When Mg2Be2ON2 in #166 is calculated with GW (G₀W₀@r2SCAN), the theoretical band gap is 6.49 eV.

Experimentally, HfO2 (phase not stated) has a band gap of 5.65 eV (300 K). When hafnium(IV) oxide in #29 is calculated with HSE06, the theoretical band gap is 6.08 eV.

Measurements on AgIO3 (Pca21) find a band gap of 3.4 eV (approximate value). When silver(I) iodate in #61 is calculated with HSE06, the theoretical band gap is 3.83 eV.

When Zr2SiN4 in #51 is calculated with r²SCAN, the theoretical band gap is 0.00 eV.

When Bi2Cu2O5 in #27 is calculated with r2SCAN+rVV10, the theoretical band gap is 0.75 eV.

When Rb3K11(Se3)(PO4)4 in #1 is calculated with HSE06, the theoretical band gap is 2.12 eV.

When SrCaSi in #62 is calculated with HSE06, the theoretical band gap is 0.85 eV.

We ran r²SCAN on SrCrSnAs2 in #107 and found that its theoretical band gap is 0.00 eV.